Calculated properties

crystal & space group & system & functional & average volume per atom [Å3/atom] \\
\hline
Ce2SnS5 & Pbam & +1% biaxial strain in the (100) plane & DFT (LDA) & 21 \\